Computed values

ordered InP0.5As0.5 in P3m1, No. 156
functional: DFT-PBEsol
cell volume per atom: 26.7 Å³ per atom

BaPbTi2O6 in Imm2, No. 44, (001) plane strained biaxially by -0.5%
functional: DFT-r2SCAN
cell volume per atom: 12.7 Å³ per atom